Simulation summary

compound, case, theory, remark, O K-edge absorption cross section at the 1st of 2 peaks [Mb], maximum cross-section σ_max of O K-edge absorption peak 2 of 2 [Mb]
a-InGaZnO4 (cooling rate 270 K/ps), "O atom (neighbours Zn at 1.92 Å (which has 4 O), Zn at 1.95 Å (4 O), Zn at 1.99 Å (4 O), Zn at 2.03 Å (4 O); 3.13 Å from the defect) at an O vacancy (charge +2; the missing O was bonded to 2 In and 2 Zn; nearest metals In at 2.2 Å, In at 2.4 Å, Zn at 2.7 Å, Zn at 2.9 Å and Zn at 3.1 Å), broadening = 1 eV, energy calibrated to expt. ZnO peak", LAK with a full core hole on r2SCAN geometries, not checked against measurements; a learned potential made the glass, 1.51, 0.42